DFT results

Task: estimate the GGA-PBEsol result for Si on the N site in w-AlN (defect charge +1, spin magnetic moment 2 μ_B) (remark: from a small supercell, whose images affect the defect strongly; sensitive to a small gap between the defect's levels).
Answer: Si–Al stretching force constant for the 2 nearest Al neighbors 8.6 eV/Å², k_stretch(Si–Al) for the 3rd nearest Al 9.6 eV/Å² and bond-stretching force constant k between Si and its 4th closest Al atom 6.8 eV/Å²